the reaction CH3N(C)CH* → CH3NC* + CH* on Rh(111) by r2SCAN+rVV10//rev-vdW-DF2 (remark: the same calculation in rev-vdW-DF2 missed its lab check; the slab's lower magnetic state isn't used) -> E_a from the adsorbed reactant 0.51 eV
Ni(C₂H₅)Cl* dissociation into NiCl* and C₂H₅* on Ni(111) by optB88-vdW//rev-vdW-DF2 (remark: the same calculation in rev-vdW-DF2 missed its lab check) -> E_a from the adsorbed reactant 0.47 eV
SiI₂CH₃* → CH₃* + SiI₂* on the Si-terminated ZrSi₂(021) surface (c < a < b) by RPBE//rev-vdW-DF2 (remark: only an estimate, as no saddle converged) -> E_a from the adsorbed reactant 1.47 eV
reaction cyclo[CCCHCHCH]* → CCHCHCHC* on Si/Ti-terminated C54-TiSi2(131) (axes a < b < c) by r2SCAN+rVV10//rev-vdW-DF2 (remark: the same calculation in rev-vdW-DF2 missed its lab check) -> E_a from the adsorbed reactant 1.65 eV
the reaction CH3N* → CH2N* + H* on Al-terminated RuAl(100) by RPBE//rev-vdW-DF2 -> E_a from the adsorbed reactant 0.45 eV
breakdown of CCCCC already adsorbed on Al/Ir-terminated IrAl(110) into CCCC* and adsorbed C by r2SCAN+rVV10//rev-vdW-DF2 (remark: the same calculation in rev-vdW-DF2 missed its lab check) -> E_a from the adsorbed reactant 2.14 eV
loss of one H from AlH₂(N(CH₃)₃)* to form AlH(N(CH₃)₃)* and H* on ruthenium (0001) by rev-vdW-DF2 (remark: this method missed its lab check) -> E_a from the adsorbed reactant 0.10 eV
CHCO* dissociation into CH* and CO* on Pt(111) by r2SCAN+rVV10//rev-vdW-DF2 (remark: the same calculation in rev-vdW-DF2 missed its lab check) -> E_a from the adsorbed reactant 0.69 eV
reaction Mo(CH2CHCH2)Cp(CO)2* → Mo(CH2CHCH2)(CO)2* + (Cp)* on Mo(110) precovered with 2.9 CH2CHCH2 per nm², 1.75 nm² cell by RPBE//rev-vdW-DF2 (remark: the layer rearranges into a higher form than its reference, and a lower one may exist; an adsorbed state may be short-lived; the search may have missed a lower arrangement of the layer; a lower path may have been missed; only an estimate, as no saddle converged; DFT didn't follow the whole path; the reactant is unbound in this method, so this means little) -> E_a from the adsorbed reactant 2.29 eV
the reaction CH2OH* → HCHO* + H* on Al-terminated Al3Ti(110) by optB88-vdW//rev-vdW-DF2 (remark: the same calculation in rev-vdW-DF2 missed its lab check) -> E_a from the adsorbed reactant 0.63 eV
elementary step HCO* → CO* + H* on the Al-terminated (110) surface of γ-TiAl by rev-vdW-DF2 (remark: this method missed its lab check) -> E_a from the adsorbed reactant 0.55 eV
the reaction CH3CH(CH2)NC(CH2)N* → CH3C(CH2)NC(CH2)N* + H* on Ni/Si-terminated NiSi(111) by optB88-vdW//rev-vdW-DF2 (remark: the same calculation in rev-vdW-DF2 missed its lab check; a much lower path may exist) -> E_a from the adsorbed reactant 1.31 eV
reaction Co(NO)* → Co* + NO* on Si-terminated CoSi2(111) precovered with 2.7 Co per nm², 1.12 nm² cell by RPBE//rev-vdW-DF2 (remark: the program warned about an electronic state) -> E_a from the adsorbed reactant 1.64 eV, E_a of the reverse step, with the products adsorbed apart as the reference 1.73 eV, coverage-induced shift of the transition-state energy from its clean-surface value, both relative to the gas phase 0.19 eV
C2(ads) → 2 C(ads) on CoAl(110) (Al/Co termination) by r2SCAN+rVV10//rev-vdW-DF2 (remark: the same calculation in rev-vdW-DF2 missed its lab check; the program warned about an electronic state; the saddle has no imaginary mode on a rigid slab; the surface itself rearranges; the slab's lower magnetic state isn't used) -> E_a from the adsorbed reactant 1.17 eV
H atom transfer from adsorbed CH₂CHCHCH to the Al-terminated θ-CuAl₂(001) surface, leaving CHCHCHCH* by optB88-vdW//rev-vdW-DF2 (remark: the same calculation in rev-vdW-DF2 missed its lab check) -> E_a from the adsorbed reactant 1.31 eV
the reaction AlH(Cp)* → AlH* + (Cp)* on Al/Rh-terminated RhAl(110) by RPBE//rev-vdW-DF2 -> E_a from the adsorbed reactant 0.19 eV